Simulation summary

| crystal | space group | case | functional | remark | result |
|---|---|---|---|---|---|
| corundum (alumina) | - | Ce replacing Al | DFT-HSE06 | not checked against measurements | lowest thermodynamically stable charge state 0.00 e |
| CH2CH adsorbed on (111)-oriented, Al/Sc-terminated Al3Sc after prior adsorption of 13.8 N atoms per nm² | - | 1.16 nm² surface supercell | optB88-vdW//rev-vdW-DF2 | the same calculation in rev-vdW-DF2 missed its lab check on clean surfaces; the surface itself rearranges; the layer rearranges into a higher form than its reference, and a lower one may exist; the layer has a lower arrangement that the search missed; the layer is metastable | formation energy ΔEf with respect to gaseous CH4 and H2 1.20 eV; weakening of adsorption relative to the clean surface (positive if weaker) -0.77 eV |
| SiO2/Si(001) stack (structure 2) | - | O atom (bonded to 2 Si at 1.59 to 1.77 Å with an angle of 157°; 3.6 Å from the defect's centre; 1.9 Å into the amorphous SiO2 from the interface) at an O dangling bond (backed by one Si) (charge -1; 2.6 Å into the amorphous SiO2 from the interface) in a stack | PBEsol ΔSCF on HSE06 geometries | atoms' shifts narrowly missed their lab check; one small model of the interface | ΔBE (O 1s, same atom, with defect minus without) -2.01 eV; O 1s core-level shift in the initial-state approximation, with respect to the same atom in the absence of the defect -1.75 eV; screening part of the defect-induced O 1s core-level shift (same atom, with vs. without the defect) -0.26 eV |
| Ta_Al at the 180° domain wall parallel to (21-30) in hexagonal wurtzite AlN | - | IDB* domain wall, kink-to-kink distance 2½ cells, step carried by the kinks already present, charge state q = +2, planar defect density of 1 per 82 Å² of wall | r2SCAN on r2SCAN+rVV10 geometries | not checked against measurements; uncorrected for its images' field, which can attract the wall | binding energy of the defect to the domain wall, positive for attraction 0.098 eV; absolute energy difference between the two domains 0.000 eV |
| anatase titanium dioxide | I41/amd | Zn replacing Ti, lowest-energy structure taken separately for each charge | DFT-r2SCAN | not checked against measurements | lowest principal value of the force dipole tensor at defect charge q = -2, Fermi level at the top of the valence band (positive when it dilates the crystal) 2.4 eV; middle principal elastic dipole moment at charge -2, Fermi level at VBM (sign convention: positive expands the crystal) 8.4 eV; maximum principal elastic dipole, charge -2, EF − E_VBM = 0 (positive for expansion) 8.4 eV |
| beta-Si3N4 | P63/m | O on N's site next to a vacancy of N, charge -1, spin 1/2, on the N site with 3 Si at a mean 1.73 Å and the N site with 3 Si at a mean 1.74 Å, about Cs symmetry, nucleus: O with 2 Si at 1.64 to 1.65 Å, part of the defect, 2.77 Å from the atom with the most spin | r2SCAN on HSE06 geometries | - | quadrupolar coupling constant χ of oxygen-17 -5.27 MHz; net spin within the atom's Voronoi cell 0.027 electrons |
| interstitial H in amorphous In-Ga-Zn oxide (In:Ga:Zn = 2:1:1) | - | 171-atom sample no. 8 | HSE06 + transition-state theory with r2SCAN prefactors | a learned potential made the glass; the activation energy is too high, to judge by measurements | log10 of the defect diffusion coefficient in cm²/s for charge state +1 at 100 °C -23.1; log10 of the defect diffusion coefficient in cm²/s for charge state +1 at 200 °C -18.4; log10 of the defect diffusion coefficient in cm²/s for charge state +1 at 300 °C -15.4; log10 of the defect diffusion coefficient in cm²/s for charge state +1 at 400 °C -13.3 |
| elementary step MoF2* + * → MoF* + F* on Mo(321) | - | - | rev-vdW-DF2 | - | Mo-F bond length in the transition state (breaking bond) 2.54 angstrom; modulus of the imaginary harmonic frequency of the transition structure on a rigid slab 64 cm^-1; net Bader charge of the adsorbate at the transition state -0.99 e; ZPVE correction to the forward barrier height -0.01 eV |
| t-ZrO2:Sb (P42/nmc) with 6.25% Sb on the cation sublattice and 1.56% charge-compensating V_O on the O sublattice | - | 0 GPa, Zr30Sb2O63 quasirandom supercell, single configuration | DFT (LDA) | the same calculation in r2SCAN+rVV10 missed its lab check | mean static dielectric constant at fixed strain 39.5; lowest principal low-frequency permittivity at constant strain, electronic plus ionic 24.4; ε2^S (static, ε1^S ≤ ε2^S ≤ ε3^S, principal values) 43.8; highest principal static k value at fixed strain 50.3 |
| gas-phase fragmentation [Co(CO)(NO)(OH2)]⁺ → [Co(NO)(OH2)]⁺ + CO | - | - | ωB97M-V//ωB97X-D3(BJ) | not checked against measurements; spin-contaminated; a ground state's spin is unsure | fragmentation energy at 0 K 0.88 eV |
| 2×1-reconstructed Si(100) with both atoms of each dimer terminated by one H apiece | - | reaction RuO4 → RuO3* + O* (with further changes of bonds, opening one of the surface's Si-Si bonds, with one of its O inserted into a bond of the surface), 1.18 nm² surface unit cell | optB88-vdW//r2SCAN+rVV10 | r2SCAN+rVV10 missed its lab check on barriers; a higher saddle may lie on the way; a spin crossing wasn't calculated; a structure isn't fully relaxed; an unconfirmed saddle; other bonds change too; the path was followed in a higher electronic state | apparent activation energy relative to the separated reactants -3.78 eV; max ΔE‡ from a minimum on the path 0.22 eV |
| gas-phase ligand exchange between SiH2Cl2 and AlI3 to form SiH2ClI and AlClI2 | - | - | ωB97M-V//ωB97X-D3(BJ) | not checked against measurements | Δ‡H at 298 K (singlet PES, referenced to separated reactants) 41.9 kJ mol⁻¹ |
| O-precovered Ru(0001) (0.25 ML, hcp sites, 2×2) | - | surface O atom (bonded to Ru, and to P of the adsorbate; 0.9 Å above the adsorbate-free surface's top heavy atom) beside reacted PCl3 (split into ClP (on O and Ru) and 2 × Cl (on Ru)), surface coverage 0.99 nm⁻² | r2SCAN on r2SCAN+rVV10 geometries | other products may be lower | Bader charge on O in the ground state -1.29 e; Bader charge of O with the core hole (hole charge included) -0.85 e |
| pristine rhodium (111) substrate | - | surface Rh atom (bonded to 9 Rh, and to F of the adsorbate; level with the adsorbate-free surface's top heavy atom; one of 2 alike) beside intact adsorbed TaF5, surface coverage 1.01 nm⁻² | PBEsol ΔSCF on r2SCAN+rVV10 geometries | its lab check passed, but had no case like this | Rh 3d5/2 core-electron binding energy (CEBE) from EF on a scale anchored to one measured line 306.96 eV; Rh 3d5/2 BE shift from the substrate signal -0.25 eV |
| gas-phase dissociative electron attachment e⁻ + GeH(OMe)2 → GeH(OMe)⁻ + OCH3 | - | - | CCSD(T)//ωB97X-D3(BJ) | not checked against measurements | thermochemical reaction threshold ΔE(0 K) 1.58 eV |
| the gas-phase dissociative electron attachment e⁻ + Sn(OH)(dmamp) → Sn(dmamp) + OH⁻ | - | dmamp: 1-dimethylamino-2-methyl-2-propoxo | B2GP-PLYP-D3(BJ)//ωB97X-D3(BJ) | not checked against measurements | thermochemical reaction threshold ΔE(0 K) 2.44 eV |
| dissociative ionization of gas-phase CBr2I2 by electron impact to give CBr2I⁺ + I + 2e⁻ | - | - | r2SCAN-D4//ωB97X-D3(BJ) | - | thermochemical reaction threshold ΔE(0 K) 9.06 eV |
| the bcc Mo(110) / about 10 Å of melt-quenched W2C / bcc Mo(110) junction | - | the lowest in energy of 3 small samples, listed from the bottom up, close-packed rows parallel | DFT-r2SCAN | a learned potential made the glass; the film has reacted with the leads | average QTAIM (Bader) charge of the interlayer W atoms 0.65 e; average QTAIM (Bader) charge of the interlayer C atoms -1.56 e |
| MoSi2(112) surface reaction MoO2Cl2* → MoO2Cl* + Cl* (tetragonal structure, Si-terminated slab, 16.9 at./nm² of preadsorbed Si) | - | 1.24 nm² surface supercell | harmonic transition-state theory on r2SCAN+rVV10//rev-vdW-DF2 | the same calculation in rev-vdW-DF2 missed its lab check on clean surfaces' barriers; the layer has a lower arrangement that the search missed; the surface itself rearranges; counts from the reactant's rearranged layer; may be too fast, as any rise to the separated fragments isn't counted | log₁₀ of the surface reaction probability per collision from the gas phase at 300 °C 0.0 |
| InGaZnO4 in the amorphous phase | - | In atom (neighbours O at 1.99, 2.12 and 2.20 Å; H at 1.81 Å; nearest metal Ga at 3.17 Å; 1.81 Å from the defect) at an O vacancy holding one H (charge +1; as H on metal; the missing O was bonded to 3 In and 1 Zn; nearest metals In at 2.1 Å, In at 2.3 Å, In at 2.4 Å, Zn at 2.4 Å and Zn at 3.0 Å) | DFT-r2SCAN | not checked against measurements; a learned potential made the glass; without the cell's charged background, about 0.2 eV higher per unit of positive charge; with the core hole its sign may differ | In 1s BE shift (initial state only) vs. mean In BE of the defect-free film 0.29 eV; initial-state ΔBE(In 1s) vs. the same atom without the defect 0.36 eV |
| rutile GeO2 | P42/mnm | interstitial Mn, in the lowest form on its migration path | DFT-r2SCAN | not checked against measurements | charge-state +3 relaxation volume, Fermi level pinned to the valence band edge 19.8 Å^3; trace of the relaxation volume tensor for q = +3, EF at the CBM 44.5 Å^3 |
| AlHCl2(ads) → AlHCl(ads) + Cl(ads) on CoAl(110) with mixed Al/Co termination | - | - | rev-vdW-DF2 | this method puts whole depositions too far uphill | reaction energy for separately adsorbed reactants and products -0.30 eV |
| C2H2 dissociation into CHC and H on Al3Ti(110) | - | - | non-spin-polarized r2SCAN+rVV10//rev-vdW-DF2 in VASP | the same calculation in rev-vdW-DF2 missed its lab check; these minima needn't be the lowest | intrinsic forward barrier from the minimum immediately before the transition state 0.469 eV; reverse barrier height measured from the first local minimum past the saddle point 0.097 eV |
| CH3NH2* on Al-terminated θ-CuAl2(001) | - | - | RPBE//rev-vdW-DF2 | the same calculation in rev-vdW-DF2 missed its lab check on binding energies | harmonic Gibbs free energy of adsorption at 10 Pa and 200 °C 0.61 eV; harmonic Gibbs free energy of adsorption at 10 Pa and 300 °C 0.86 eV; harmonic Gibbs free energy of adsorption at 10 Pa and 400 °C 1.10 eV |